{"formula": "rhombohedral Y2ZnTiO6", "sg": "R-3", "xc": "SevenNet-0 (machine-learned potential)", "lowest optical phonon at the zone centre (negative if imaginary) [cm⁻¹]": 72.03}
{"formula": "Ti3Pt4", "sg": "I4/mmm", "case": "-1.6% uniaxial strain along [100]", "xc": "DFT-PBEsol", "lowest optical phonon at the zone centre (negative if imaginary) [cm⁻¹]": 64.76}
{"formula": "tetragonal Ti2ZnSn", "sg": "I4/mmm", "xc": "MACE-MPA-0 (machine-learned potential)", "lowest optical phonon at the zone centre (negative if imaginary) [cm⁻¹]": 150.5}
{"formula": "trigonal ZrP2O6F2", "sg": "P-3m1", "case": "ε_biax = +2% in the (0001) plane", "xc": "r2SCAN+D3(BJ)", "lowest optical phonon at the zone centre (negative if imaginary) [cm⁻¹]": 55.24}
{"formula": "AuAlTe2", "sg": "I-42d", "case": "on the lattice of AuGaTe2", "xc": "DFT-PBEsol", "lowest optical phonon at the zone centre (negative if imaginary) [cm⁻¹]": 22.99}
{"formula": "hexagonal CaAg3Zn2", "sg": "P6/mmm", "xc": "PET-OMat-S (machine-learned potential)", "lowest optical phonon at the zone centre (negative if imaginary) [cm⁻¹]": 47.93}
{"formula": "monoclinic NiPdAg2O4", "sg": "P2/m", "case": "ε_biax = +1% in the (001) plane", "xc": "DFT-PBEsol", "lowest optical phonon at the zone centre (negative if imaginary) [cm⁻¹]": 37.33}
{"formula": "hexagonal RuNi2Cu", "sg": "P-6m2", "case": "ε_biax = -0.5% in the (11-20) plane", "xc": "DFT-PBEsol", "lowest optical phonon at the zone centre (negative if imaginary) [cm⁻¹]": 100.6}
{"formula": "2H-WTe2", "case": "uniaxial ε_[0001] = +1.6%, ε_⊥ = 0", "xc": "vdW-DF-cx", "lowest optical phonon at the zone centre (negative if imaginary) [cm⁻¹]": 23.81}
{"formula": "RuAsTe", "sg": "P21/c", "case": "+5.4% shear strain between [100] and [010]", "xc": "DFT-HSE06", "lowest optical phonon at the zone centre (negative if imaginary) [cm⁻¹]": 103.1}
{"formula": "monoclinic SrCaPb2TeS3", "sg": "Pm", "xc": "DFT-r2SCAN", "lowest optical phonon at the zone centre (negative if imaginary) [cm⁻¹]": 26.25, "mean electronic relative permittivity": 7.119, "long-wavelength refractive index (mean over directions)": 2.668}
{"formula": "tetragonal BaRuCoAs2", "sg": "I-4m2", "xc": "DFT-PBEsol", "lowest optical phonon at the zone centre (negative if imaginary) [cm⁻¹]": 88.71, "resistivity from phonons at 300 K (in the basal plane) [μΩ cm]": 33.85, "resistivity from phonons at 300 K (along c) [μΩ cm]": 57.81, "electron-phonon coupling constant λ": 0.344, "electrons' mean free path at 300 K [nm]": 5.223}